Simulation summary

Within optB88-vdW//r2SCAN+rVV10, the reaction [C2H5O]* + Hf(NMe2)4 → NMe2* + [C2H5O]Hf(NMe2)3 (Hf(NMe2)4 = tetrakis(dimethylamido)hafnium) at a full inhibitor layer of ethanol (bound by EtOH + OH* → C2H5O* + H2O; 5.9 per nm²), less one molecule per cell, on a-HfO2 (6.7 OH/nm²) (1.19 nm² cell) (remark: not checked against measurements; one patch of a glass that a learned potential made) is found to have a reaction energy (from the separated reactants to the adsorbed products) of -0.82 eV and a reaction energy (from the separated reactants to the separated products) of 0.27 eV. Within r2SCAN + Boltzmann transport with a constant mean free path, InTaS2 [P-6m2] (r2SCAN structure) (remark: this method missed its lab check; so anisotropic that a polycrystal's value can lie far from the mean) is found to have an apparent carrier density from the size of the mean Hall coefficient at 295 K of 1.46 ×10²² cm⁻³ and a Hall mobility at 295 K per nm of mean free path of 1.98 cm²/(V s). Within HSE06 on r2SCAN geometries, an O atom (bonded to 2 In, 1 Ga and 1 Zn; 3.68 Å from the defect) at interstitial H (charge -1; as H on metal; nearest metals Zn at 1.7 Å, Ga at 1.9 Å, In at 3.0 Å, In at 3.3 Å and Zn at 3.4 Å) in amorphous InGaZnO4 (remark: such values missed their lab check; a learned potential made the glass; usually not the lowest form at this charge) is found to have a quadrupole coupling C_Q of ¹⁷O of 3.41 MHz. Within RPBE ΔSCF on r2SCAN+rVV10 geometries, an F atom (bonded to Mo, and to Rh of the surface; one of 4 alike) of intact adsorbed MoF6 on bare (111)-oriented rhodium surface (coverage 1.01 per nm²) (remark: not checked against measurements) is found to have a core-level F 1s binding-energy shift (relative to F bonded to Mo in gaseous MoF6, after adding the adsorbate-free surface's work function) of -4.84 eV. An In atom (neighbours O at 2.05, 2.07, 2.12 and 2.26 Å; nearest metal Ga at 3.07 Å; 2.07 Å from the defect) at an O vacancy (charge +1; the missing O was bonded to 4 In; nearest metals In at 1.8 Å, In at 2.1 Å, In at 2.2 Å, In at 2.6 Å and In at 3.6 Å) in amorphous indium gallium zinc oxide with an atomic ratio of In:Ga:Zn = 4:1:1 was studied in r²SCAN (remark: not checked against measurements; a learned potential made the glass; this method's Ga and In couplings were 30 to 70% too small in two measured radicals; the isotropic part lacks core polarization; this form is never the stable one in HSE06), where its isotropic ¹¹⁵In hyperfine coupling equals 657 MHz, its principal ¹¹⁵In hyperfine value (smallest in size) equals 619 MHz, its principal ¹¹⁵In hyperfine value (middle in size) equals 621 MHz and its principal ¹¹⁵In hyperfine value (largest in size) equals 730 MHz. Interstitial H (charge +1; at the interface; nearest its centre are H at 0.0 Å, O at 1.0 Å and O at 1.5 Å) in a stack of amorphous SiO2/amorphous InGaZnO4 heterostructure was studied in PBEsol on HSE06 geometries (remark: atoms' shifts narrowly missed their lab check; one small model of the interface; includes a wider rearrangement of the stack), where its initial-state O 1s binding-energy shift caused by the defect (one atom 3.4 Å from the defect's centre) equals 0.41 eV, its initial-state Ga 2p binding-energy shift caused by the defect (one atom 3.5 Å from the defect's centre) equals 0.18 eV and its initial-state O 1s binding-energy shift caused by the defect (mean over 2 atoms 3.6 Å from the defect's centre) equals 0.23 eV. B2H6 adsorbed on Si(111) with monolayer CH3 termination of the top Si atoms (coverage 0.87 per nm², intact) was studied in ωB97M-V//r2SCAN+rVV10 (remark: not checked against measurements), where its adsorption energy (negative if bound) equals -0.21 eV. Within r2SCAN on r2SCAN+rVV10 geometries, one N2 molecule in phosphosilicate glass (PSG) with P:Si = 1:8 (Si32P4O74 model) (at one cell's bottleneck, in a ring of 6 Si, 1 P and 7 O atoms, centred 1.99 Å from the nearest atom of the undisturbed glass, closest contact N to O 2.55 Å) (remark: not checked against measurements; the glass is a bond-switching model) is found to have a barrier to permeation (highest point of the easiest path through the glass, relative to the free gas) of 1.44 eV and a barrier to diffusion (highest point of the easiest path through the glass, relative to the lowest site) of 1.48 eV. Within PBEsol, the Pt–vacancy pair (Pt_{Al}–V_{Al}) in Al (in the lowest form on its migration path) (remark: this method missed its lab check) is found to have a relaxation volume of -11.7 Å³. Within r2SCAN-D4//ωB97X-D3(BJ), the dissociation of SiOCl into SiO and Cl in the gas phase (remark: not checked against measurements) is found to have a bond dissociation energy at 0 K of 2.23 eV. aqueous-phase scission of the zirconium–oxygen bond in Zr(OH)2F-OZr(OH)3 (a molecular model for ZrO2) by HCl (3 further explicit waters, etchant at 1 mol/L, its parts already together, a path on which the metal first binds the new group) was studied in PBE0-D3(BJ)/SMD//B3LYP-D4 (remark: this method missed its lab check; the change with temperature is unreliable; the metal has fewer neighbors than in many solids, so may react far more easily than its film; the metal may hold too few waters; ωB97M-V's barriers on metals are below measured ones; forms with a further bridge, which can be much lower, were left out), where its log10 of the Eyring rate per bond in s⁻¹ (80 °C, 1 mol/L of preassociated etchant) equals 5.9. adsorbed MoNF on β-phase Mo2N(001) with a mixed Mo–N termination was studied in optB88-vdW//rev-vdW-DF2 (remark: the same calculation in rev-vdW-DF2 missed its lab check), where its formation energy (against Mo(s), HF(g), NH3(g) and H2(g)) equals -1.03 eV. gaseous PdOCl (name: chlorooxopalladium) was studied in ωB97M-V//ωB97X-D3(BJ), where its Pd 4d share of the extra electron's orbital in the relaxed anion equals 51 %, its O 2p share of the extra electron's orbital in the relaxed anion equals 20 %, its Pd 5s share of the extra electron's orbital in the relaxed anion equals 12 %, its share of the extra electron's orbital in the relaxed anion that lies outside the free atoms' occupied shells equals 13 % and its root-mean-square radius of the extra electron's orbital in the relaxed anion equals 1.5 Å. The C–F complex (C_{O}–F_{i}) in α-quartz O2Si (charge 0, spin 1/2, about C1 symmetry, nucleus: F with 1 C at 1.36 Å, part of the defect, 1.36 Å from the atom with the most spin) was studied in HSE06 (remark: in a test radical the isotropic part was over 25% off the all-electron value), where its principal ¹⁹F hyperfine value (smallest in size) equals -79.9 MHz, its principal ¹⁹F hyperfine value (middle in size) equals -107 MHz, its principal ¹⁹F hyperfine value (largest in size) equals 589 MHz and its core-polarization part of the isotropic ¹⁹F hyperfine coupling equals -145 MHz. A Ga atom (with a share of the trapped electrons; neighbours O at 1.90, 1.90, 1.92 and 2.25 Å; nearest metal Ga at 2.48 Å; 1.78 Å from the defect) at an O vacancy (charge 0; the missing O was bonded to 4 Ga; nearest metals Ga at 1.5 Å, Ga at 1.8 Å, Ga at 2.3 Å, Ga at 2.3 Å and Ga at 3.4 Å) in Ga2O3 in the amorphous state was studied in HSE06 on r2SCAN geometries (remark: such values missed their lab check; a learned potential made the glass), where its quadrupole coupling C_Q of ⁷¹Ga equals -21.2 MHz and its field-gradient asymmetry η equals 0.26. Within HSE06, the N–vacancy complex (N_{O}–V_{O}) in OZn (charge +2, spin 1/2, about Cs symmetry, nucleus: N with 4 Zn at 1.88 to 2.07 Å, part of the defect and with the most spin) is found to have a principal ¹⁴N hyperfine value (smallest in size) of -11.0 MHz, a principal ¹⁴N hyperfine value (middle in size) of -11.9 MHz, a principal ¹⁴N hyperfine value (largest in size) of 84.2 MHz and a core-polarization part of the isotropic ¹⁴N hyperfine coupling of -33.2 MHz. The B–H complex (B_{Si}–H_{i}) in β-N4Si3 [P63/m] (charge -1, spin 1/2, about C1 symmetry, nucleus: N with 1 B at 1.62 Å and 2 Si at 1.73 Å, 2.35 Å from the atom with the most spin) was studied in HSE06 (remark: this charge is never the stable one), where its principal ¹⁴N hyperfine value (smallest in size) equals 2.87 MHz, its principal ¹⁴N hyperfine value (middle in size) equals 2.91 MHz, its principal ¹⁴N hyperfine value (largest in size) equals 14.9 MHz and its core-polarization part of the isotropic ¹⁴N hyperfine coupling equals -3.78 MHz. Within HISS, a Si-site vacancy (V_{Si}) in HfO4Si [I41/amd] (net spin 1 μB at charge -3 and 0 μB at charge -4, in a metastable form at charge -4) (remark: one charge is never the lowest (negative U); such values missed their lab check) is found to have a vertical emission energy if radiative (electron capture at charge -3) of 2.60 eV, a vertical photoionization energy (electron release from charge -4) of 6.19 eV, a vertical emission energy if radiative (hole capture at charge -4) of 2.02 eV and a vertical photoionization energy (hole release from charge -3) of 5.61 eV. Within ωB97M-V/SMD//B3LYP-D4 with 12 explicit outer waters, the dissociation of protonated C10H16N2O8 in water (C10H17N2O8⁺ ⇌ C10H16N2O8 + H⁺) (ligand, in any protonation state: ethylenediaminetetraacetate) (remark: the method's mean absolute error on like measurements is 1.1 log units) is found to have a pKa at 25 °C of 3.5 and a standard Gibbs energy of reaction at 25 °C of 20.2 kJ/mol. the reaction Ti(CH3CH(CH3)O)3(CH3C(CH3)O)* → Ti(CH3CH(CH3)O)3* + CH3C(CH3)O* on Si-terminated C49-TiSi2(021) (axes a < c < b) was studied in harmonic transition-state theory on rev-vdW-DF2 (remark: this method missed its lab check on barriers; the barrier may be too low, as DFT didn't follow the whole path), where its log10 of the forward rate constant in s⁻¹ (200 °C) equals -2.4, its log10 of the forward rate constant in s⁻¹ (300 °C) equals 0.0 and its log10 of the forward rate constant in s⁻¹ (400 °C) equals 1.8. MoO2Cl2 on H-precovered Mo(321) (10.8 H/nm²) (1.11 nm² cell) was studied in rev-vdW-DF2 (remark: a pose with a barely broken bond is lower; an adsorbed state may be short-lived; it may split as it lands), where its shortest bond from adsorbate Mo to surface Mo equals 2.60 Å, its shortest bond from adsorbate Cl to surface Mo equals 2.47 Å, its shortest bond from adsorbate O to surface Mo equals 2.01 Å, its longest Mo-Cl bond length within the adsorbate equals 2.43 Å and its longest Mo-O bond length within the adsorbate equals 2.12 Å. gaseous Ni(NMe2)2⁺ (doublet, cation of: bis(dimethylamido)nickel) was studied in PBE0-D3(BJ)//ωB97X-D3(BJ) (remark: a ground state's spin is unsure), where its electronic energy of the quartet relative to the doublet equals 0.08 eV. SiH2N(C(CH3)(NCH3))(CH3) adsorbed on Ir(111) was studied in optB88-vdW//rev-vdW-DF2 (remark: the same calculation in rev-vdW-DF2 missed its lab check), where its formation energy (against CH4(g), NH3(g), SiH4(g) and H2(g)) equals 1.20 eV. the dissociation of adsorbed PF2O into adsorbed PFO and F on Ru(0001) was studied in optB88-vdW//rev-vdW-DF2 (remark: not checked against measurements), where its reaction energy (each species adsorbed separately) equals 0.17 eV.